First-principles data

RhAl8 (I4/mmm, No. 139), (0 0 1) facet, t_film = 7.9 Å
functional: r2SCAN
γ_surf: 1.21 J m-2

Y2Sc3In3N8 (Cmm2, No. 35), neutral missing Sc atom (site 1 of 2), 32-atom host supercell
functional: GAM
net magnetic moment of the simulation cell (spin only): 2.951 μ_B
maximum local spin moment: 0.322 μ_B

Cu4Zn3 (R-3), Al substituting for Zn, 8.33% Al
functional: r²SCAN+rVV10
DOS within ~0.4 eV of EF: 0.254 states/eV per atom

ordered Hg0.4Zn0.6Te (I-4m2, No. 119)
functional: LDA
remark: doubtful: it includes the strain energy of another functional's geometry
enthalpy of formation: -0.19 eV per atom

Sc2BiSe (C2/m, No. 12)
functional: HSE06
bulk modulus B: 75 GPa

RaPo3 (P4/mbm), As substituting for Po (6-fold site), 1 in 24
functional: PBEsol
substitution energy E_sub: 0.97 eV

MgPtPdAl (F-43m), (110) surface, 4.4 Å film
functional: PBEsol
DOS within ~0.2 eV of EF: 0.470 states/eV per atom

NaCaLuH6 (P-6, No. 174), neutral missing H atom (10-fold site), pure-element reservoirs, 27-atom supercell
functional: r2SCAN
formation enthalpy: 1.41 eV

Si8C7Ge (Amm2, No. 38), neutral missing C atom (site 2 of 4), 32-atom host supercell
functional: v2-sregTM
calculated HOMO-LUMO gap: 0.000 eV

Ti2WNi (Fm-3m, No. 225), neutral Ni-on-W antisite, 32-atom host supercell
functional: HSE06
DOS within ~0.4 eV of EF: 0.529 states/eV per atom

LaIr2Ge2 (P4/nmm, No. 129)
functional: r2SCAN
lattice constant a: 4.289 angstrom
lattice constant c: 10.17 angstrom
experimental value: a = 4.273, c = 10.134 Å (CaBe2Ge2 type)

BaMgAg (I4/mmm, No. 139)
functional: PET-OMAD-S (machine-learned potential)
bulk modulus B: 23 GPa

CsRbTlSb (Imm2, No. 44), (0 1 0) facet, t_film = 6.2 Å
functional: r2SCAN
VBM depth below vacuum: 1.41 eV

SnGe3SeTe3 (Pm), neutral Se-on-Te antisite (site 1 of 3), 32-atom cell
functional: r2SCAN
average nearest-neighbor outward relaxation at the defect site: -0.107 angstrom
displacement d_max of the most displaced host atom: 0.150 angstrom

La2Pt3HfGe4 (P-4m2, No. 115)
functional: r2SCAN
DOS within ~0.4 eV of EF: 0.347 states/eV per atom

Sc6Se5 (C2/m, No. 12), (1 1 0) facet, t_film = 10.8 Å
functional: PET-OMat-S (machine-learned potential)
γ_surf: 0.76 J m-2